With PBE0-D3(BJ)//ωB97X-D3(BJ), we obtain for the gas-phase dissociative electron attachment e⁻ + BH2(NHMe) → BH2⁻ + NHMe (remark: not checked against measurements; a ground state's spin is unsure) a thermochemical threshold at 0 K of 5.34 eV.